## A-La₂O₃, oxygen interstitial, charge -1, spin 1/2, about C2h symmetry, nucleus: O with 6 O at 2.45 to 2.63 Å and 6 La at 2.65 to 2.69 Å, part of the defect and with the most spin
r2SCAN on HSE06 geometries results
remark: this charge is never the stable one; in a test radical the isotropic part was over 25% off the all-electron value
a_iso(¹⁷O): -83.3 MHz
electron–nuclear dipolar coupling constant T for ¹⁷O (A∥ = A_iso + 2T): -109 MHz

## aqueous equilibrium [Zr(OH)2(H2O)6]²⁺ + NO3⁻ + H⁺ ⇌ [Zr(NO3)(OH)(H2O)5]²⁺ + 2 H2O, ligand, in any protonation state: nitrate
ωB97M-V/SMD//B3LYP-D4 with 12 explicit outer waters plus a DLPNO-CCSD(T) correction found without them results
remark: not checked against measurements, and ωB97M-V/SMD's mean absolute error on binding constants is 1.8 log units
log10(Keq) at T = 25 °C: 3.9

## HfSiO4 (I41/amd), interstitial H next to interstitial H, charge 0, C2 symmetry, local vibrational mode: the highest of 2, mainly a stretch of H-H
r2SCAN meta-GGA results
anharmonic fundamental frequency in the independent-mode approximation: 4228 1/cm
first overtone ν02 (anharmonic): 8223 1/cm
anharmonically corrected fundamental band position after exchange of both H for D: 3039 1/cm
anharmonic H/D frequency ratio: 1.391
relative anharmonic correction to the harmonic frequency: -5.2 %

## Mo (#229), suspended (111)-oriented film, 1.18 nm in thickness,, 13-atomic-layer film with current flowing along [101̄] at 300 K
PBEsol + non-self-consistent spin-orbit coupling on rescaled r2SCAN geometries results
remark: not checked against measurements
ballistic Landauer conductance per width: 7.72 G₀/nm
area-specific ballistic conductance G_bal/A: 0.509 ×10¹⁵ S/m²
bulk-normalized ballistic conductance per area: 0.417
σ/σ_bulk in the constant relaxation time approximation with τ = τ_bulk: 0.141

## (110)-oriented SrTiO₃/SrZrO₃ perovskite superlattice, alternating 1 and 1 cation layers, zero stress, space group P21, pseudocubic axes with a ≤ b
PBEsol on r2SCAN+rVV10 geometries results
remark: not checked against measurements
average Born effective charge of Ti along the a axis: 6.13 e
mean Born charge of titanium in the b direction: 6.20 e
⟨Z*cc⟩ of Ti: 5.09 e
average Born effective charge of O along the a axis: -2.93 e
mean Born charge of oxygen in the b direction: -2.94 e
⟨Z*cc⟩ of O: -2.68 e

## MgO in the rock-salt structure with Ba occupying 2 of the 16 Mg sites in the cell, one quasi-random cell, stress-free, space group Fmm2, pseudocubic axes a ≤ b ≤ c
DFT-LDA results
remark: the same calculation in PBEsol on the r2SCAN+rVV10 structure missed its lab check; the rock-salt cell is partly reconstructed
high-frequency dielectric constant along a: 3.49
high-frequency relative permittivity ε∞ in the b direction: 3.57
high-frequency dielectric constant along c: 3.57

## bare Ru(0001) surface, reaction Hf(NMe2)4 → Hf(NMe2)3* + NMe2* (Hf(NMe2)4 = tetrakis(dimethylamido)hafnium) at a full inhibitor layer of 1-hexyne (bound by BuCCH → C6H9* + ½ H2; 6.3 per nm²), less one molecule per cell,, 1.57 nm² surface unit cell, gas-phase pressure of 10 Pa
transition-state theory on optB88-vdW//r2SCAN+rVV10 results
remark: not checked against measurements; from a constrained structure, not a true saddle; the final products' energy is unknown; with estimated vibrations
common logarithm of the net per-site reaction rate in s⁻¹ at 150 °C, competition from other reactions ignored: -66.5
common logarithm of the net per-site reaction rate in s⁻¹ at 250 °C, competition from other reactions ignored: -55.1
common logarithm of the net per-site reaction rate in s⁻¹ at 350 °C, competition from other reactions ignored: -47.3

## InGaZnO₄ with an amorphous structure, H atom (neighbours In at 1.78 Å (which has 4 O), In at 2.17 Å (5 O); nearest O at 2.44 and 2.71 Å) at an O vacancy holding two H (charge 0; as two H on metals; the missing O was bonded to 1 In, 1 Ga and 1 Zn; nearest metals Ga at 1.9 Å, Zn at 2.3 Å, In at 2.5 Å, Ga at 2.8 Å and Ga at 3.1 Å)
r2SCAN meta-GGA results
remark: such values missed their lab check, which had only other elements; a learned potential made the glass; includes a lasting rearrangement of the glass
²H QCC (C_Q): 0.058 MHz
quadrupolar asymmetry: 0.11